Computed values

Q: What does PBE0-D3(BJ) give for the gas-phase reaction SiF3I → SiF3 + I?
A: The r(Si-I), leaving ligand, reactant geometry is 2.384 angstrom, the total bond order to the leaving ligand (Wiberg-Mayer analysis) is 1.05, the inverse compliance constant of the breaking bond is 224 N/m, the QTAIM charge of the leaving ligand in the reactant is -0.58 e and the vertical bond dissociation energy, electronic energy only is 355 kJ/mol.